{"compound": "CaPt2Au4", "space_group": "I4/mmm", "method": "r²SCAN", "states at the Fermi level [per eV per atom]": 0.38}